La2W2O9 (P-1), Te_W (6-fold site), 1 in every 4 substituted by HSE06 hybrid DFT => calculated widest DOS gap near the Fermi level EF 4.602 eV, calculated HOMO-LUMO energy gap ΔEHL 4.602 eV
Ta5Ru (P4/mmm) by rev-vdW-DF2 => DOS near EF (about ±0.2 eV) 0.725 states/eV per atom
Hf2MnRh (P4/mmm), (110) slab, 4.5 Å thick layer by optB88-vdW => DOS near EF (about ±0.2 eV) 1.011 states/eV per atom, spin polarization around the Fermi energy -39.98 %, maximum local spin moment 2.145 Bohr magnetons
CrVO4-type indium phosphate, Ge_In, 1 in every 6 substituted by HSE06 hybrid DFT => ΔE_sub 2.8 eV
Sc2CoRuC4 (P-4m2) by RPA@r2SCAN => ΔH_mix relative to ScRuC2 (P4/nmm) and ScCoC2 (P4/nmm) -13.52 meV/atom
Zr6TiBi2 (P31m), neutral Bi vacancy, 27-atom cell by HSE06 hybrid DFT (remark: doubtful: the average over energy may be far from the value at the Fermi level itself, and can even change the other way) => DOS near EF (about ±0.4 eV) 0.583 states/eV per atom
AgInTeSe (Pc) by DFT (PBEsol) => average volume per atom 30 Å3/atom
TiMn2Pt3 (Cmmm), (010) surface, 11.8 Å film by DFT-LDA (remark: not the ground state; doubtful: it includes the strain energy of another functional's geometry) => specific surface energy 2.7 J/m2
Ti2FeRuAl4 (P-4m2) by DFT (PBEsol) => ΔH_mix relative to TiRuAl2 (F-43m) and TiFeAl2 (F-43m) 2.432 meV/atom
Y2BiSbO8 (Cmmm), (010) surface, 3.6 Å film by mTASK => conduction band minimum below the vacuum level 4.3 eV
ZrNi2Si, thin film exposing the (10-10) face, ≈10-Å-thick layer with the outermost Ni substituted by Pd, indices in the ordered crystal's lattice basis by DFT (PBEsol) => calculated band-gap energy 0.0 eV
NbRh5Si (P4/mmm) by BEEF-vdW => DOS near EF (about ±0.4 eV) 0.747 states/eV per atom
HgZnS2 (Pmn21), (100) surface, 9.8 Å film by DFT (PBEsol) => conduction band minimum below the vacuum level 4.5 eV
Ca3In4O9 (R32) by DFT (PBEsol) => formation energy from the elements -2.1 eV/atom
Ti2Cr2C3 (C2/m), (001) slab, 9.6 Å thick layer by DFT-LDA => total magnetic moment per atom 0.0 μ_B/atom
Li2V2Os2SnPb (P-4m2) by DFT (PBEsol) => average volume per atom 15 Å3/atom
Nb3WV2C6 (Pm), Vac_C^× (site 5 of 6), vs. pure elements, 24 atoms/cell by HSE06 hybrid DFT (remark: doubtful: it includes the strain energy of another functional's geometry) => defect formation enthalpy ΔHf -0.6 eV
MnPd4Cu3 (P4/mmm), Ni_Cu (site 2 of 3), 1 in every 12 substituted by r2SCAN meta-GGA (remark: not the ground state) => DOS near EF (about ±0.4 eV) 0.400 states/eV per atom, spin polarization around the Fermi energy -17.44 %, total magnetization of the cell 20 Bohr magnetons, maximum local spin moment 4.210 Bohr magnetons
ordered Zr0.5Ti0.5Se2 (P2/m), Re_Ti, 1 in every 4 substituted by PET-OMat-S (machine-learned potential) (remark: doubtful: it includes the strain energy of another functional's geometry) => ΔE_sub 3.3 eV
Ti2Rh (I4/mmm), Hf_Rh, 1 in every 9 substituted by r2SCAN meta-GGA => DOS near EF (about ±0.4 eV) 0.843 states/eV per atom
Pt3CdO6 (Cmmm), Ga substituting for Cd, 1 in 4 by DFT (PBEsol) (remark: doubtful) => total magnetization of the cell 0.000 Bohr magnetons, maximum local spin moment 0.000 Bohr magnetons
nickel polonide (P63/mmc), (10-10) slab, 10.8 Å thick layer by DFT (PBEsol) => specific surface energy 0.7 J/m2
SrPd2P4 (I4/mmm), (100) slab, 13.8 Å thick layer by HSE06 hybrid DFT => VBM depth below vacuum 4.5 eV
CaNi2O5 (Pmmn), Pt_Ni, 1 in every 8 substituted by r2SCAN meta-GGA => DOS near EF (about ±0.4 eV) 0.248 states/eV per atom, spin polarization around the Fermi energy 25.31 %, total magnetization of the cell 6.25 Bohr magnetons, maximum local spin moment 0.921 Bohr magnetons